Computed values

compound & system & theory & remark & result \\
\hline
bare Cu(111) & inhibitor layer of 1,3-dimethylimidazol-2-ylidene (bound by IMe → C5H7N2* + ½ H2), 1.48 nm² cell & rev-vdW-DF2//r2SCAN+rVV10 & r2SCAN+rVV10 missed its lab check on layers' densities and losses & number of molecules per unit area at saturation (until sites run out or further molecules gain over 0.8 eV less than the first) 3.4 molecules per nm² \\
pristine W(110) & inhibitor layer of 1,2,4-triazole (bound by triazole → C2H3N3*), 1.48 nm² cell & r2SCAN+rVV10 & this method missed its lab check on layers' densities and losses; sensitive to the site & number of molecules per unit area at saturation (until sites run out or further molecules gain over 2.5 eV less than the first) 2.7 molecules per nm² \\
a-SiO$_{2}$ with a surface OH coverage of 4.1 per nm² & inhibitor layer of phenol (bound by phenol + OH* → C6H5O* + H2O), 1.45 nm² cell & ωB97M-V//r2SCAN+rVV10 & r2SCAN+rVV10 missed its lab check on layers' densities and losses; one patch of a glass that a learned potential made; the slab has a lower form; this layer may not form & number of molecules per unit area at saturation (until sites run out or further molecules gain over 0.7 eV less than the first) 4.1 molecules per nm² \\
a-HfO$_{2}$ with a surface OH coverage of 6.7 per nm² & inhibitor layer of butylamine (bound by BuNH2 + OH* → C4H10N* + H2O), 1.19 nm² cell & optB88-vdW//r2SCAN+rVV10 & r2SCAN+rVV10 missed its lab check on layers' densities and losses; one patch of a glass that a learned potential made; the full layer is unfavourable at 200 °C and 100 Pa & number of molecules per unit area at saturation (until sites run out or further molecules gain over 0.5 eV less than the first) 4.2 molecules per nm² \\
amorphous Al2O3 with 7.2 OH per nm² & inhibitor layer of methanethiol (bound by MeSH + OH* → CH3S* + H2O), 1.11 nm² cell & HSE06-D3(BJ)//r2SCAN+rVV10 & r2SCAN+rVV10 missed its lab check on layers' densities and losses; one patch of a glass that a learned potential made; the full layer is unfavourable at 200 °C and 100 Pa; the slab has a lower form & number of molecules per unit area at saturation (until sites run out or further molecules gain over 0.5 eV less than the first) 5.4 molecules per nm² \\
bare TiN(100) & inhibitor layer of butylsilane (bound by SiH3(nBu) → SiC4H11* + ½ H2), 1.78 nm² cell & r2SCAN+rVV10 & this method missed its lab check on layers' densities and losses; its electronic state is in doubt; the full layer is unfavourable at 200 °C and 100 Pa & number of molecules per unit area at saturation (until sites run out or further molecules gain over 0.5 eV less than the first) 5.6 molecules per nm² \\
pristine Ru(0001) & inhibitor layer of chlorotrimethylsilane (bound by SiMe3Cl → SiC3H8Cl* + ½ H2), 1.57 nm² cell & rev-vdW-DF2//r2SCAN+rVV10 & r2SCAN+rVV10 missed its lab check on layers' densities and losses; a denser layer of further products may form; a molecule has in effect broken; another form might fill its gaps & number of molecules per unit area at saturation (until sites run out or further molecules gain over 0.7 eV less than the first) 1.9 molecules per nm² \\
pristine Mo(110) & inhibitor layer of (diethylamino)trimethylsilane (bound by SiMe3(NEt2) → C4H10N* + SiC3H9*), 1.54 nm² cell & rev-vdW-DF2//r2SCAN+rVV10 & r2SCAN+rVV10 missed its lab check on layers' densities and losses & number of molecules per unit area at saturation (until sites run out or further molecules gain over 0.9 eV less than the first) 1.3 molecules per nm² \\
β-Si$_{3}$N$_{4}$(0001) surface with OH and NH densities of 6.0 and 6.0 nm⁻², respectively & inhibitor layer of trimethoxy(propyl)silane (bound by Si(nPr)(OMe)3 + H* → SiC5H13O2* + CH4O), 1.50 nm² cell & optB88-vdW//r2SCAN+rVV10 & r2SCAN+rVV10 missed its lab check on layers' densities and losses; the slab has a lower form; this layer may not form & number of molecules per unit area at saturation (until sites run out or further molecules gain over 0.5 eV less than the first) 2.0 molecules per nm² \\